DFT results

| formula | case | method | remark | 298 K enthalpy of reaction [kJ mol⁻¹] |
|---|---|---|---|---|
| gas-phase reaction Ru(EtCp)(dmpd) → Ru(cyclo[C(CH2)CHCHCHCH])(dmpd) + CH3 | dmpd: 2,4-dimethylpentadienyl | optB88-vdW//PBE0-D3(BJ) | not checked against measurements | 310.7 |